DFT results

Task: estimate the PBEsol on rescaled r2SCAN geometries result for one oxygen atom introduced into the amorphous Ti₄₂Si₈N₅₀ structure (averaged over cells, most stable site half occupied in equilibrium with ideal triplet O₂ gas) (remark: not checked against measurements; the glass itself settled at a site, which makes this unsure; a most stable site has a host atom moved to another place, and a lower one may have been missed; a learned potential made the glass).
Answer: log10 of the gas pressure in bar (25 °C) -152.6, log10 of the gas pressure in bar (100 °C) -120.0 and log10 of the gas pressure in bar (400 °C) -62.4

Q: What does PBEsol on rescaled r2SCAN geometries give for an extra He atom in amorphous TiN (mean over cells, most stable site half filled in equilibrium with ideal He gas) (remark: not checked against measurements; a learned potential made the glass)?
A: The log10 of the gas pressure in bar (25 °C) is 20.7, the log10 of the gas pressure in bar (100 °C) is 17.7 and the log10 of the gas pressure in bar (400 °C) is 12.3.

Task: estimate the PBEsol on rescaled r2SCAN geometries result for an extra H atom in amorphous Ru80P20 (mean over cells, most stable site half filled in equilibrium with ideal H2 gas) (remark: the same calculation in r2SCAN missed its lab check on diffusion barriers; a learned potential made the glass).
Answer: log10 of the gas pressure in bar (25 °C) -0.9, log10 of the gas pressure in bar (100 °C) 0.6 and log10 of the gas pressure in bar (400 °C) 3.3

Q: What does RPBE on rescaled r2SCAN geometries give for one oxygen atom introduced into the amorphous Mo₂C structure (averaged over cells, most stable site half occupied in equilibrium with ideal triplet O₂ gas) (remark: not checked against measurements; a most stable site has a host atom moved to another place, and a lower one may have been missed; a learned potential made the glass)?
A: The log10 of the gas pressure in bar (25 °C) is -56.3, the log10 of the gas pressure in bar (100 °C) is -43.0 and the log10 of the gas pressure in bar (400 °C) is -19.6.

Q: What does r²SCAN give for an extra O atom in amorphous Ni50Ta50 (mean over cells, most stable site half filled in equilibrium with ideal triplet O2 gas) (remark: not checked against measurements; the glass itself settled at a site, which makes this unsure; a most stable site has a host atom moved to another place, and a lower one may have been missed; a learned potential made the glass)?
A: The log10 of the gas pressure in bar (25 °C) is -125.7, the log10 of the gas pressure in bar (100 °C) is -98.5 and the log10 of the gas pressure in bar (400 °C) is -50.5.